At the r2SCAN level, the CaCo2As2(101) surface [No. 139] (slab thickness = 11.0 Å) (remark: doubtful) shows a work function of 4.52 eV. According to PBEsol, the Al3As2Sb(100) surface [No. 44] (slab thickness = 4.1 Å) has a surface energy of 0.61 J/m². Experimentally, bulk MoC (phase not stated) has a band gap of 0 eV (a metal, no gap). According to PBEsol, the (110) surface of MoC [F-43m] (14.8 Å film) has a computed band gap of 0.00 eV. According to optB88-vdW, a neutral arsenic antisite on the zinc site in zinc tin arsenide [No. 160] (28-atom supercell, elemental reference states) (remark: doubtful: it includes the strain energy of another functional's geometry) has a formation energy of 2.14 eV. At the r2SCAN level, ordered Cd0.5Hg0.5Te [No. 115] shows a volume of 35.3 Å³ per atom. According to r2SCAN, a (010)-cut slab of indium(I) iodide (thickness ≈ 12 Å) has an electron affinity of 3.09 eV. At the LDA level, a neutral vacant silicon site in ordered TiSi0.5Ge0.5 [No. 10] ((001) biaxial strain ε = +1.5% (indexed on the ordered crystal's axes), 24 atoms per cell, elemental reference states) (remark: doubtful: it includes the strain energy of another functional's geometry) shows a formation energy of 2.35 eV. According to PBEsol, Ti2Nb2CN3 [No. 139] has a density of states within about 0.4 eV of the Fermi level of 0.433 states/eV per atom.